Cs6OPo2 (P-3m1)
functional: r²SCAN
remark: doubtful
hole mass (harmonic mean over directions): 1.287 m_e

PtS2O8 (C2/m)
functional: optB88-vdW
remark: doubtful
hole mass (harmonic mean over directions): 3.857 m_e